Calculations on substitutional C on the As site in ZB indium arsenide (q = -1) with HSE06 (partly with r²SCAN force constants) + T-matrix (remark: not checked against measurements; the defect's scattering is probably a little low; a charged defect's resonance can depend on the cell's size) yield a lowest phonon scattering resonance frequency (sharp or broad) from phase-shift analysis of 2.4 THz.

With PBEsol (partly with r²SCAN force constants) + T-matrix, we obtain for substitutional W on the Ge site in rutile germanium dioxide (q = +2) (remark: not checked against measurements; the defect's scattering is probably a little low; a charged defect's resonance can depend on the cell's size; rough, as a distortion around the defect is nearly unstable) a lowest phonon scattering resonance frequency (sharp or broad) from phase-shift analysis of 1.1 THz.

With HSE06 (partly with r²SCAN force constants) + T-matrix, we obtain for substitutional Au on the Ge site in zinc-blende Ge0.5Si0.5 (ordered host, defect in charge state -1) (remark: not checked against measurements; rough, as its electronic state depends on the k-points; the real, disordered material conducts heat much less well; the force constants are rough) a lowest phonon scattering resonance frequency (sharp or broad) from phase-shift analysis of 1.7 THz.

Calculations on substitutional B on the As site in ZB gallium arsenide (q = -2) with HSE06 (partly with r²SCAN force constants) + T-matrix (remark: not checked against measurements; the defect's scattering is probably a little low; a charged defect's resonance can depend on the cell's size) yield a lowest phonon scattering resonance frequency (sharp or broad) from phase-shift analysis of 3.6 THz.